Relaxed structures from a DFT study of Ni(PF3)3 adsorbed on Al-terminated NiAl(100)

They can include metastable forms and reference structures, such as a clean host or a free molecule. Learned potentials proposed many of the starting structures, and made any amorphous part.

A slab (Al72F9Ni55P3), relaxed in rev-vdW-DF2 with the first 72 atoms held:
139
Lattice="12.2214 0 0 0 12.2214 0 0 0 27.5" pbc="T T F"
Al 2.037 0 6
Al 6.111 0 6
Al 10.184 0 6
Al 0 2.037 6
Al 4.074 2.037 6
Al 8.148 2.037 6
Al 2.037 4.074 6
Al 6.111 4.074 6
Al 10.184 4.074 6
Al 0 6.111 6
Al 4.074 6.111 6
Al 8.148 6.111 6
Al 2.037 8.148 6
Al 6.111 8.148 6
Al 10.184 8.148 6
Al 0 10.184 6
Al 4.074 10.184 6
Al 8.148 10.184 6
Ni 0 0 7.44
Ni 4.074 0 7.44
Ni 8.148 0 7.44
Ni 2.037 2.037 7.44
Ni 6.111 2.037 7.44
Ni 10.184 2.037 7.44
Ni 0 4.074 7.44
Ni 4.074 4.074 7.44
Ni 8.148 4.074 7.44
Ni 2.037 6.111 7.44
Ni 6.111 6.111 7.44
Ni 10.184 6.111 7.44
Ni 0 8.148 7.44
Ni 4.074 8.148 7.44
Ni 8.148 8.148 7.44
Ni 2.037 10.184 7.44
Ni 6.111 10.184 7.44
Ni 10.184 10.184 7.44
Al 2.037 0 8.881
Al 6.111 0 8.881
Al 10.184 0 8.881
Al 0 2.037 8.881
Al 4.074 2.037 8.881
Al 8.148 2.037 8.881
Al 2.037 4.074 8.881
Al 6.111 4.074 8.881
Al 10.184 4.074 8.881
Al 0 6.111 8.881
Al 4.074 6.111 8.881
Al 8.148 6.111 8.881
Al 2.037 8.148 8.881
Al 6.111 8.148 8.881
Al 10.184 8.148 8.881
Al 0 10.184 8.881
Al 4.074 10.184 8.881
Al 8.148 10.184 8.881
Ni 0 0 10.321
Ni 4.074 0 10.321
Ni 8.148 0 10.321
Ni 2.037 2.037 10.321
Ni 6.111 2.037 10.321
Ni 10.184 2.037 10.321
Ni 0 4.074 10.321
Ni 4.074 4.074 10.321
Ni 8.148 4.074 10.321
Ni 2.037 6.111 10.321
Ni 6.111 6.111 10.321
Ni 10.184 6.111 10.321
Ni 0 8.148 10.321
Ni 4.074 8.148 10.321
Ni 8.148 8.148 10.321
Ni 2.037 10.184 10.321
Ni 6.111 10.184 10.321
Ni 10.184 10.184 10.321
Al 6.116 0.013 11.764
Al 10.187 0.013 11.768
Al 4.079 2.008 11.782
Al 8.146 2.045 11.771
Al 12.22 2.039 11.756
Al 2.025 4.071 11.768
Al 6.106 4.084 11.784
Al 10.183 4.075 11.763
Al 4.072 6.1 11.775
Al 8.127 6.132 11.776
Al 12.213 6.112 11.771
Al 2.024 8.142 11.764
Al 6.115 8.143 11.789
Al 10.175 8.152 11.784
Al 0.029 10.18 11.782
Al 4.07 10.188 11.791
Al 8.158 10.186 11.775
Al 2.057 12.201 11.795
Ni 0.013 0.031 13.22
Ni 2.007 2.024 13.22
Ni 10.211 2.055 13.247
Ni 4.054 4.041 13.181
Ni 12.204 4.048 13.246
Ni 8.146 4.1 13.195
Ni 10.158 6.112 13.197
Ni 4.068 8.133 13.207
Ni 6.126 10.191 13.207
Ni 10.217 10.205 13.179
Ni 8.169 0.044 13.276
Ni 6.118 2.033 13.313
Ni 1.992 6.089 13.276
Ni 0.004 8.14 13.314
Ni 6.109 6.168 13.354
Ni 8.091 8.149 13.353
Ni 2.081 10.145 13.359
Ni 4.113 12.178 13.358
Al 10.202 0.002 14.63
Al 0.006 2.032 14.644
Al 4.033 2.057 14.613
Al 8.189 2.105 14.605
Al 2.034 4.056 14.631
Al 6.092 4.076 14.62
Al 10.164 4.094 14.637
Al 4.049 6.052 14.589
Al 8.17 6.087 14.63
Al 12.154 6.069 14.606
Al 2.046 8.094 14.585
Al 10.182 8.168 14.62
Al 8.207 10.209 14.59
Al 12.201 10.225 14.612
Al 2.04 12.219 14.644
Al 6.164 12.213 14.585
Al 4.131 10.129 14.715
Al 6.039 8.221 14.754
F 6.198 0.069 16.572
F 1.973 8.068 16.573
Ni 5.053 9.21 16.968
P 3.165 8.784 17.624
P 5.501 11.093 17.629
F 6.206 6.317 17.772
F 7.931 7.999 17.763
P 6.361 7.883 17.905
F 2.166 9.906 18.104
F 4.391 12.093 18.136
F 2.848 7.713 18.745
F 6.594 11.397 18.73
F 6.325 7.93 19.491

A slab (Al72F9Ni55P3), relaxed in rev-vdW-DF2 with the first 72 atoms held:
139
Lattice="12.2214 0 0 0 12.2214 0 0 0 27.5" pbc="T T F"
Al 2.037 0 6
Al 6.111 0 6
Al 10.184 0 6
Al 0 2.037 6
Al 4.074 2.037 6
Al 8.148 2.037 6
Al 2.037 4.074 6
Al 6.111 4.074 6
Al 10.184 4.074 6
Al 0 6.111 6
Al 4.074 6.111 6
Al 8.148 6.111 6
Al 2.037 8.148 6
Al 6.111 8.148 6
Al 10.184 8.148 6
Al 0 10.184 6
Al 4.074 10.184 6
Al 8.148 10.184 6
Ni 0 0 7.44
Ni 4.074 0 7.44
Ni 8.148 0 7.44
Ni 2.037 2.037 7.44
Ni 6.111 2.037 7.44
Ni 10.184 2.037 7.44
Ni 0 4.074 7.44
Ni 4.074 4.074 7.44
Ni 8.148 4.074 7.44
Ni 2.037 6.111 7.44
Ni 6.111 6.111 7.44
Ni 10.184 6.111 7.44
Ni 0 8.148 7.44
Ni 4.074 8.148 7.44
Ni 8.148 8.148 7.44
Ni 2.037 10.184 7.44
Ni 6.111 10.184 7.44
Ni 10.184 10.184 7.44
Al 2.037 0 8.881
Al 6.111 0 8.881
Al 10.184 0 8.881
Al 0 2.037 8.881
Al 4.074 2.037 8.881
Al 8.148 2.037 8.881
Al 2.037 4.074 8.881
Al 6.111 4.074 8.881
Al 10.184 4.074 8.881
Al 0 6.111 8.881
Al 4.074 6.111 8.881
Al 8.148 6.111 8.881
Al 2.037 8.148 8.881
Al 6.111 8.148 8.881
Al 10.184 8.148 8.881
Al 0 10.184 8.881
Al 4.074 10.184 8.881
Al 8.148 10.184 8.881
Ni 0 0 10.321
Ni 4.074 0 10.321
Ni 8.148 0 10.321
Ni 2.037 2.037 10.321
Ni 6.111 2.037 10.321
Ni 10.184 2.037 10.321
Ni 0 4.074 10.321
Ni 4.074 4.074 10.321
Ni 8.148 4.074 10.321
Ni 2.037 6.111 10.321
Ni 6.111 6.111 10.321
Ni 10.184 6.111 10.321
Ni 0 8.148 10.321
Ni 4.074 8.148 10.321
Ni 8.148 8.148 10.321
Ni 2.037 10.184 10.321
Ni 6.111 10.184 10.321
Ni 10.184 10.184 10.321
Al 10.18 4.074 11.745
Al 6.117 0.001 11.81
Al 10.166 0.003 11.767
Al 0.015 2.043 11.755
Al 4.073 2.026 11.776
Al 8.14 2.029 11.781
Al 2.047 4.08 11.775
Al 6.113 4.053 11.767
Al 0.007 6.121 11.76
Al 4.067 6.101 11.777
Al 8.154 6.121 11.76
Al 2.035 8.145 11.765
Al 6.104 8.165 11.782
Al 10.19 8.154 11.771
Al 4.076 10.18 11.802
Al 8.136 10.186 11.779
Al 12.214 10.183 11.776
Al 2.052 12.218 11.782
Ni 12.215 0.044 13.175
Ni 10.198 2.074 13.214
Ni 12.208 4.073 13.172
Ni 6.138 6.104 13.156
Ni 10.182 6.089 13.194
Ni 6.104 2.018 13.31
Ni 2.045 2.067 13.326
Ni 4.064 4.022 13.287
Ni 8.189 4.078 13.258
Ni 2.023 6.153 13.281
Ni 0.047 8.135 13.283
Ni 4.008 8.128 13.298
Ni 8.164 8.181 13.303
Ni 2.022 10.119 13.293
Ni 6.127 10.218 13.329
Ni 10.129 10.186 13.258
Ni 4.115 12.21 13.301
Ni 8.131 12.196 13.314
Al 10.215 0.044 14.578
Al 4.067 2.011 14.633
Al 8.171 2.031 14.611
Al 12.218 2.055 14.62
Al 1.992 4.137 14.602
Al 6.149 4.108 14.561
Al 10.21 4.083 14.629
Al 4.123 6.067 14.594
Al 8.15 6.133 14.608
Al 12.178 6.067 14.594
Al 6.075 8.104 14.578
Al 10.239 8.117 14.577
Al 12.17 10.236 14.582
Al 2.006 12.184 14.567
Al 2.013 8.126 14.739
Al 4.06 10.163 14.665
Al 8.149 10.178 14.714
Al 6.135 0.021 14.837
F 1.985 8.104 16.43
F 8.558 10.031 16.393
F 3.99 2.322 16.547
P 4.322 10.57 17.006
Ni 5.829 12.07 17.263
P 5.188 1.693 17.706
F 5.992 3.066 17.719
F 2.886 10.895 17.672
F 4.619 9.183 17.768
P 7.434 11.289 18.126
F 8.852 11.879 18.526
F 7.621 9.867 18.785
F 4.23 2.056 18.908

A slab (Al72F9Ni55P3), relaxed in rev-vdW-DF2 with the first 72 atoms held:
139
Lattice="12.2214 0 0 0 12.2214 0 0 0 27.5" pbc="T T F"
Al 2.037 0 6
Al 6.111 0 6
Al 10.184 0 6
Al 0 2.037 6
Al 4.074 2.037 6
Al 8.148 2.037 6
Al 2.037 4.074 6
Al 6.111 4.074 6
Al 10.184 4.074 6
Al 0 6.111 6
Al 4.074 6.111 6
Al 8.148 6.111 6
Al 2.037 8.148 6
Al 6.111 8.148 6
Al 10.184 8.148 6
Al 0 10.184 6
Al 4.074 10.184 6
Al 8.148 10.184 6
Ni 0 0 7.44
Ni 4.074 0 7.44
Ni 8.148 0 7.44
Ni 2.037 2.037 7.44
Ni 6.111 2.037 7.44
Ni 10.184 2.037 7.44
Ni 0 4.074 7.44
Ni 4.074 4.074 7.44
Ni 8.148 4.074 7.44
Ni 2.037 6.111 7.44
Ni 6.111 6.111 7.44
Ni 10.184 6.111 7.44
Ni 0 8.148 7.44
Ni 4.074 8.148 7.44
Ni 8.148 8.148 7.44
Ni 2.037 10.184 7.44
Ni 6.111 10.184 7.44
Ni 10.184 10.184 7.44
Al 2.037 0 8.881
Al 6.111 0 8.881
Al 10.184 0 8.881
Al 0 2.037 8.881
Al 4.074 2.037 8.881
Al 8.148 2.037 8.881
Al 2.037 4.074 8.881
Al 6.111 4.074 8.881
Al 10.184 4.074 8.881
Al 0 6.111 8.881
Al 4.074 6.111 8.881
Al 8.148 6.111 8.881
Al 2.037 8.148 8.881
Al 6.111 8.148 8.881
Al 10.184 8.148 8.881
Al 0 10.184 8.881
Al 4.074 10.184 8.881
Al 8.148 10.184 8.881
Ni 0 0 10.321
Ni 4.074 0 10.321
Ni 8.148 0 10.321
Ni 2.037 2.037 10.321
Ni 6.111 2.037 10.321
Ni 10.184 2.037 10.321
Ni 0 4.074 10.321
Ni 4.074 4.074 10.321
Ni 8.148 4.074 10.321
Ni 2.037 6.111 10.321
Ni 6.111 6.111 10.321
Ni 10.184 6.111 10.321
Ni 0 8.148 10.321
Ni 4.074 8.148 10.321
Ni 8.148 8.148 10.321
Ni 2.037 10.184 10.321
Ni 6.111 10.184 10.321
Ni 10.184 10.184 10.321
Al 2.042 0.01 11.784
Al 10.186 0.001 11.763
Al 4.075 2.026 11.774
Al 8.156 2.038 11.771
Al 0.021 2.058 11.776
Al 2.033 4.07 11.789
Al 6.124 4.068 11.764
Al 10.194 4.079 11.784
Al 4.077 6.115 11.791
Al 8.118 6.106 11.782
Al 12.211 6.112 11.775
Al 6.09 8.127 11.795
Al 2.031 8.16 11.764
Al 10.182 8.161 11.767
Al 0.001 10.192 11.771
Al 4.068 10.156 11.783
Al 8.149 10.187 11.756
Al 6.123 12.219 11.768
Ni 0.001 0.026 13.194
Ni 10.212 2.039 13.197
Ni 4.08 4.059 13.207
Ni 2.022 6.117 13.207
Ni 10.152 6.131 13.178
Ni 8.135 8.178 13.22
Ni 6.141 10.172 13.219
Ni 10.158 10.203 13.247
Ni 4.094 12.189 13.182
Ni 8.165 12.196 13.246
Ni 6.157 2.014 13.276
Ni 8.144 4.067 13.314
Ni 12.199 8.191 13.276
Ni 2.029 10.18 13.314
Ni 2.039 2.093 13.353
Ni 0.057 4.075 13.352
Ni 6.066 6.071 13.359
Ni 4.034 8.103 13.359
Al 2.055 0.002 14.62
Al 10.205 0.021 14.637
Al 4.099 1.979 14.589
Al 8.216 1.996 14.605
Al 12.2 2.013 14.63
Al 6.102 4.02 14.585
Al 10.188 4.095 14.62
Al 12.161 6.134 14.591
Al 8.169 6.152 14.612
Al 1.982 8.138 14.585
Al 6.107 8.145 14.644
Al 10.166 8.149 14.63
Al 4.115 10.204 14.613
Al 8.141 10.179 14.644
Al 12.18 10.252 14.605
Al 6.114 12.202 14.631
Al 4.017 6.054 14.715
Al 2.108 4.146 14.754
F 6.178 3.995 16.573
F 1.948 8.212 16.572
Ni 3.097 5.132 16.968
P 4.986 4.707 17.625
P 2.643 7.013 17.629
F 1.966 2.231 17.773
F 0.226 3.898 17.764
P 1.797 3.797 17.905
F 5.983 5.831 18.107
F 3.749 8.014 18.141
F 5.304 3.636 18.744
F 1.546 7.313 18.728
F 1.831 3.845 19.491

A slab (Al72F9Ni55P3), relaxed in rev-vdW-DF2 with the first 72 atoms held:
139
Lattice="12.2214 0 0 0 12.2214 0 0 0 27.5" pbc="T T F"
Al 2.037 0 6
Al 6.111 0 6
Al 10.184 0 6
Al 0 2.037 6
Al 4.074 2.037 6
Al 8.148 2.037 6
Al 2.037 4.074 6
Al 6.111 4.074 6
Al 10.184 4.074 6
Al 0 6.111 6
Al 4.074 6.111 6
Al 8.148 6.111 6
Al 2.037 8.148 6
Al 6.111 8.148 6
Al 10.184 8.148 6
Al 0 10.184 6
Al 4.074 10.184 6
Al 8.148 10.184 6
Ni 0 0 7.44
Ni 4.074 0 7.44
Ni 8.148 0 7.44
Ni 2.037 2.037 7.44
Ni 6.111 2.037 7.44
Ni 10.184 2.037 7.44
Ni 0 4.074 7.44
Ni 4.074 4.074 7.44
Ni 8.148 4.074 7.44
Ni 2.037 6.111 7.44
Ni 6.111 6.111 7.44
Ni 10.184 6.111 7.44
Ni 0 8.148 7.44
Ni 4.074 8.148 7.44
Ni 8.148 8.148 7.44
Ni 2.037 10.184 7.44
Ni 6.111 10.184 7.44
Ni 10.184 10.184 7.44
Al 2.037 0 8.881
Al 6.111 0 8.881
Al 10.184 0 8.881
Al 0 2.037 8.881
Al 4.074 2.037 8.881
Al 8.148 2.037 8.881
Al 2.037 4.074 8.881
Al 6.111 4.074 8.881
Al 10.184 4.074 8.881
Al 0 6.111 8.881
Al 4.074 6.111 8.881
Al 8.148 6.111 8.881
Al 2.037 8.148 8.881
Al 6.111 8.148 8.881
Al 10.184 8.148 8.881
Al 0 10.184 8.881
Al 4.074 10.184 8.881
Al 8.148 10.184 8.881
Ni 0 0 10.321
Ni 4.074 0 10.321
Ni 8.148 0 10.321
Ni 2.037 2.037 10.321
Ni 6.111 2.037 10.321
Ni 10.184 2.037 10.321
Ni 0 4.074 10.321
Ni 4.074 4.074 10.321
Ni 8.148 4.074 10.321
Ni 2.037 6.111 10.321
Ni 6.111 6.111 10.321
Ni 10.184 6.111 10.321
Ni 0 8.148 10.321
Ni 4.074 8.148 10.321
Ni 8.148 8.148 10.321
Ni 2.037 10.184 10.321
Ni 6.111 10.184 10.321
Ni 10.184 10.184 10.321
Al 6.116 0.013 11.764
Al 10.187 0.012 11.768
Al 4.079 2.008 11.782
Al 8.146 2.045 11.771
Al 12.219 2.039 11.756
Al 2.024 4.071 11.768
Al 6.106 4.084 11.784
Al 10.183 4.075 11.763
Al 4.072 6.1 11.775
Al 8.127 6.132 11.776
Al 12.214 6.112 11.771
Al 2.024 8.142 11.764
Al 6.115 8.143 11.789
Al 10.175 8.153 11.784
Al 0.029 10.179 11.783
Al 4.07 10.188 11.791
Al 8.159 10.186 11.774
Al 2.058 12.201 11.795
Ni 0.013 0.03 13.219
Ni 2.006 2.024 13.22
Ni 10.21 2.055 13.246
Ni 4.053 4.041 13.18
Ni 12.203 4.047 13.247
Ni 8.146 4.101 13.196
Ni 10.158 6.112 13.195
Ni 4.068 8.133 13.207
Ni 6.125 10.191 13.207
Ni 10.217 10.205 13.181
Ni 8.17 0.045 13.276
Ni 6.118 2.033 13.314
Ni 1.993 6.089 13.276
Ni 0.005 8.14 13.314
Ni 6.109 6.167 13.352
Ni 8.091 8.15 13.353
Ni 2.081 10.145 13.359
Ni 4.113 12.177 13.359
Al 10.203 0.003 14.631
Al 0.005 2.031 14.644
Al 4.033 2.058 14.612
Al 8.189 2.105 14.605
Al 2.034 4.056 14.63
Al 6.09 4.077 14.62
Al 10.164 4.095 14.637
Al 4.05 6.051 14.59
Al 8.171 6.089 14.63
Al 12.154 6.069 14.605
Al 2.047 8.093 14.585
Al 10.182 8.167 14.62
Al 8.206 10.21 14.589
Al 12.201 10.225 14.613
Al 2.04 12.218 14.644
Al 6.165 12.212 14.585
Al 4.131 10.128 14.715
Al 6.039 8.219 14.754
F 6.192 0.068 16.573
F 1.973 8.061 16.573
Ni 5.053 9.207 16.968
P 3.17 8.76 17.628
P 5.484 11.094 17.626
F 6.261 6.329 17.767
F 7.948 8.05 17.768
P 6.38 7.899 17.905
F 2.17 9.871 18.134
F 4.365 12.092 18.116
F 2.866 7.669 18.732
F 6.562 11.408 18.74
F 6.338 7.939 19.491
